Computed values

Crystal	Space group	Theory	Cell volume per atom [Å³/atom]
CaB4O7	P21/c	r2SCAN+rVV10	9.7